First-principles data

crystal	symmetry	case	functional	remark	result
HfZrO4	Pc	Sc on Hf's site next to W on Hf's site, polar orthorhombic phase, Hf and Zr in alternate (001) planes, charge 0, spin 1/2, about C1 symmetry, nucleus: Zr with 7 O at 2.03 to 2.25 Å, 3.47 Å from the atom with the most spin	r2SCAN on HSE06 geometries	hardly checked against measurements for such a metal; the isotropic part lacks core polarization; in a test radical the isotropic part was over 25% off the all-electron value	axial ⁹¹Zr hyperfine coupling b (A∥ = a + 2b) -0.38 MHz
atomic Cl adsorbed on Co/Si-terminated CoSi(100) precovered with 1.3 iPr-amd per nm²	-	1.56 nm² cell, iPr-amd: N,N'-diisopropylacetamidinate	optB88-vdW//rev-vdW-DF2	the same calculation in rev-vdW-DF2 missed its lab check on clean surfaces	adsorption energy (negative if bound) -3.53 eV
reaction RhCp(CO)2* → Rh(cyclo[CCHCHCHCH])(CO)2* + H* on Rh(111) precovered with 7.6 CO per nm²	-	1.57 nm² cell	harmonic transition-state theory on r2SCAN+rVV10//rev-vdW-DF2	the same calculation in rev-vdW-DF2 missed its lab check on clean surfaces' barriers; the slab's lower magnetic state isn't used; may be too fast, as any rise to the separated fragments isn't counted	log10 of the forward rate constant in s⁻¹ (200 °C) 1.0; log10 of the forward rate constant in s⁻¹ (300 °C) 3.0; log10 of the forward rate constant in s⁻¹ (400 °C) 4.5; log10 of the reaction probability per collision from the gas (300 °C, if the layer doesn't block it) 0.0
clean Ir(111) surface	-	band of the scissor of CH2 bonded to C and Ir (2 modes per cell) at the reacting site after the step ZnEt* → Zn* + Et* (earlier: ZnEt2 dissociates at its bond to Et), 1.0 nm² cell	r2SCAN+rVV10	not checked against measurements; noisy force constants; the product may have lower forms	infrared intensity (per cell, field normal to the surface) 2.1 km/mol
reaction CH3CH2OH* → CH3CHOH* + H* on Ru(0001) precovered with 1.3 COD per nm²	-	1.59 nm² cell, cod: 1,5-cyclooctadiene	r2SCAN+rVV10//rev-vdW-DF2	the same calculation in rev-vdW-DF2 missed its lab check on clean surfaces' barriers; any barrier to entering the layer is left out	energy of the transition state relative to the gas-phase reactant -0.04 eV
gaseous Mo(CO)5(thf)	-	name: pentacarbonyl(tetrahydrofuran)molybdenum	ωB97X-D3(BJ)	-	largest C-Mo-O angle 180 degrees
rocksalt magnesium monoxide	-	substitutional nickel on the magnesium site (Ni_Mg), charge -1, spin 1/2, about D2h symmetry, nucleus: Mg with 6 O at 1.99 to 2.12 Å, 4.23 Å from the atom with the most spin, mean of 2 alike	PBEsol on HSE06 geometries	not a gapped ground state in this method	quadrupole coupling eQVzz/h of ²⁵Mg -5.23 MHz; net spin on the atom (in its Voronoi cell) 0.001 electrons
CCHCHCC(ads) → CHCHC(ads) + C2(ads) on mixed-terminated (Si/Ti) Ti5Si3(0001)	-	-	rev-vdW-DF2	not checked against measurements; the program warned about an electronic state; an adsorbed atom has sunk below the surface	reaction energy (each species adsorbed separately) -2.31 eV
non-crystalline HfO2 carrying 6.7 fluorine atoms per nm² of surface	-	Ga atom (bonded to 3 C, and to O of the surface) of intact adsorbed GaMe3, coverage 0.84 per nm²	HSE06 ΔSCF on r2SCAN+rVV10 geometries	its lab check passed, but had no case like this; one small patch, and a learned potential made the glass; the surface is metastable, as it has a lower form; its calibration, in a metal, may not carry over	core-level Ga 2p3/2 binding energy (from the vacuum level of the adsorbate-free surface, calibrated to one measured line) 1122.40 eV
the reaction Co(CH3N(CH3)CH2CHN(CH3)CH3)* → Co* + CH3N(CH3)CH2CHN(CH3)CH3* on Co/Si-terminated CoSi2(110)	-	-	rev-vdW-DF2	this method missed its lab check	activation barrier from the adsorbed reactant 0.26 eV
Mo/o-ZrO2/Mo stack in short circuit ((001)-oriented Pca2_1 film, (110)-oriented metal)	-	8 cation planes thick, bcc Mo strained to fit the film, abrupt single-domain model, polarization counted from cubic fluorite, with 1/2 O added for each outermost cation at its top interface, polarized toward the top interface	r2SCAN+rVV10	not checked against measurements; includes any change in the interface's reconstruction	energy change from the stoichiometric interface (relative to O2 at 0 K, uncorrected) -4.49 eV per O added
wurtzite beryllium monoxide	-	W_i migration, path: the lowest for long-range travel within one plane, charge +2	r2SCAN	not checked against measurements	migration barrier 1.57 eV